Simulation summary

Zr diffusion along the coincidence interface of Cu(111) with Ti(0001) (matched at 4:3 surface cells, rotated by 30°, Ti strained by -0.6% and -0.6%) was studied in DFT (PBEsol) (remark: the same calculation in r2SCAN missed its lab check; an idealized interface), where its energy of the substitutional Zr above the most stable state of Zr there equals 0.00 eV, its energy of the pair of substitutional Zr and a vacancy on Cu sites above the most stable state of Zr there equals 0.34 eV and its energy of the Zr interstitial or interstitialcy above the most stable state of Zr there equals 0.66 eV.
F on O's site in amorphous In-Ga oxide (In:Ga = 3:1) (charge +1, as a fluoride ion, with F bonded to Ga at 2.10 Å, In at 2.23 Å, In at 2.60 Å) was studied in r2SCAN meta-GGA (remark: a learned potential made the glass), where its highest harmonic wavenumber of the defect's atoms, with the host held equals 298 cm-1 and its Bader charge of that F equals -0.80 e.
Within RPBE, a single Hf adatom on the Pd(100) surface (remark: the same calculation in r2SCAN+rVV10 missed its lab check on metal adatoms; the program warned about an electronic state; the slab's magnetism may be an artefact) is found to have an adsorption energy from the free atom (negative if bound) of -7.567 eV.
Within LAK on r2SCAN geometries, F-43m CdTe containing 9.0×10²⁰ cm⁻³ of Cl_Te defects (6.25% of Te sites) (neutral dopants in a periodic supercell, lattice constants fixed at the undoped r2SCAN+rVV10 values, without SOC) (remark: not checked against measurements) is found to have a spectral weight kept by the unfolded band (at the Fermi surface) of 58 %, a share of the band on Cl (at the Fermi surface) of 4.6 % and a share of the band on the replaced atom before doping (at the Fermi surface) of 2.8 %.
Within LDA + Landauer transport, Co_Ni at the Σ5(210)[001] STGB in NiAl (CsCl structure) (solute concentration per unit boundary area: 2.73 nm⁻²) (remark: the same calculation in r2SCAN missed its lab check on pure metals' clean boundaries; the solute hardly binds there; the solute's site lies off the boundary plane; what a magnetic solute adds depends strongly on the functional; the functionals differ on the solute's moment; may not be converged; its magnetic state is unsure) is found to have a specific resistance added to the clean boundary's of 0.125 fΩ m², a specific resistance of 0.898 fΩ m², a mean electron reflection probability of 47.9 % and a Landauer conductance per area of 0.5336 ×10¹⁵ S/m².
The Al–vacancy complex (Al_Si–V_O) in zircon (ZrSiO4) (charge 0, spin 1/2, about Cs symmetry, nucleus: Si with 4 O at 1.63 to 1.65 Å, 5.51 Å from the atom with the most spin) was studied in HSE06 hybrid DFT, where its net spin on the atom (in its Voronoi cell) equals 0.004 electrons, its net s spin on the atom (in its PAW sphere) equals 0.002 electrons, its net p spin on the atom (in its PAW sphere) equals 0.001 electrons and its net d spin on the atom (in its PAW sphere) equals 0.001 electrons.
Within r2SCAN+rVV10, a surface F atom (bonded to Hf; 1.8 Å below the adsorbate-free surface's top heavy atom) beside intact adsorbed H2S on amorphous HfO2 bearing 6.7 fluorine atoms per square nanometer (0.84 nm⁻² coverage) (remark: one small patch, and a learned potential made the glass; the surface is metastable, as it has a lower form) is found to have a bond length F-Hf of 1.96 Å.
Ni on the Si site in zinc-blende silicon carbide (3C polytype, charge -1, spin 3/2, about Td symmetry, nucleus: Si with 4 C at 1.88 to 1.89 Å, 6.16 Å from the atom with the most spin, mean of 12 alike) was studied in PBEsol on HSE06 geometries (remark: the isotropic part lacks core polarization), where its isotropic ²⁹Si hyperfine coupling a equals -0.44 MHz and its axial ²⁹Si hyperfine coupling b (A∥ = a + 2b) equals -0.24 MHz.
an O vacancy near the interface of HfO2 on SiO2 on Si(110) (Si-coordinated site (CN = 2) in a-SiO2, d = 1.2 Å from interface 1, upper Si(110) face in contact with SiO2) was studied in HISS (remark: one site in one model; the defect moves or rebonds away from this site; not converged with the cell's size; the same calculation in HSE06 missed its lab check), where its effective correlation energy U (charge +1) equals -1.09 eV and its effective correlation energy U (charge 0) equals 2.73 eV.
Within ωB97X-D3(BJ), the gas-phase conversion of MoBr4 to Mo(SiCl3)Br3 via silylation by SiHCl3 with release of HBr is found to have a Mo-Si distance (new bond in the first product) of 2.43 Å, a Mo-Si Mayer bond order (new bond in the first product) of 1.02, a Hirshfeld charge on the Mo in the first product of 0.41 e, a H-Br distance (new bond in the second product) of 1.42 Å and a H-Br Mayer bond order (new bond in the second product) of 0.99.
Within HSE06 hybrid DFT, Al on Pb's site in PbZrO3 (Pbam) (on the 4h site with 8 O neighbours at a mean 2.73 Å, with the pure elements as reservoirs) (remark: not checked against measurements) is found to have a formation energy with Fermi level at valence band top (charge -1) of 2.00 eV.
Within DFT (PBEsol), the Mg-decorated (11-21)[1-100] symmetric tilt grain boundary in hcp Ru (solute concentration per unit boundary area: 1.19 nm⁻²) (remark: the same calculation in r2SCAN missed its lab check) is found to have a segregation energy from its most stable site in bulk Ru (negative if bound) (most stable site) of -0.63 eV.
The reaction O-WF5* + tBuOH → O-WF4(OtBu)* + HF (co-reactant's ligand exchange; following O-H* + WF6 → O-WF5* + HF; the grafted W is bonded to one O of the surface) on α-cristobalite SiO2(101) with a single-silanol density of 4.9 nm⁻² (A_cell = 1.63 nm²) was studied in transition-state theory on RPBE//r2SCAN+rVV10 (remark: r2SCAN+rVV10 missed its lab check on barriers; a higher saddle may lie on the way), where its log10 of the rate constant of crossing the barrier in s⁻¹ (from the adsorbed state, 100 °C) equals -7.8, its log10 of the rate constant of crossing the barrier in s⁻¹ (from the adsorbed state, 200 °C) equals -3.6, its log10 of the rate constant of crossing the barrier in s⁻¹ (from the adsorbed state, 300 °C) equals -0.9 and its log10 of the rate constant of crossing the barrier in s⁻¹ (from the adsorbed state, 400 °C) equals 1.0.
An O atom (bonded to 1 In and 2 Ga; 2.59 Å from the defect) at an O vacancy holding one H (charge -1; as H on metal; the missing O was bonded to 1 In and 2 Ga; nearest metals In at 1.8 Å, Ga at 1.8 Å, Ga at 2.4 Å, Ga at 3.2 Å and Ga at 3.3 Å) in a-In–Ga–Zn–O with cation ratio In:Ga:Zn = 1:4:1 was studied in LAK on r2SCAN geometries (remark: such values missed their lab check; a learned potential made the glass; metals trap two of the electrons, and in HSE06 such forms are almost never as stable as charge +1), where its quadrupole coupling C_Q of ¹⁷O equals 5.45 MHz.
an extra F atom in amorphous Ru72B28 (mean over cells) was studied in r2SCAN meta-GGA (remark: not checked against measurements; a learned potential made the glass), where its zero-point correction to the activation energy of permeation (from F2 gas) equals 0.01 eV.
An O atom (bonded to 3 Ga; 3.72 Å from the defect) at an O vacancy holding one H (charge -1; as H on metal; the missing O was bonded to 3 Ga; nearest metals Ga at 1.6 Å, Ga at 1.9 Å, Ga at 2.1 Å, Ga at 3.2 Å and Ga at 3.4 Å) in amorphous-phase Ga2O3 was studied in r2SCAN meta-GGA (remark: not checked against measurements; a learned potential made the glass; metals trap two of the electrons; without the cell's charged background, about 0.2 eV higher per unit of positive charge; with the core hole its sign may differ), where its initial-state O 1s binding-energy shift (relative to its element's mean in the defect-free film) equals 0.17 eV and its initial-state O 1s binding-energy shift (relative to the same atom without the defect) equals 0.18 eV.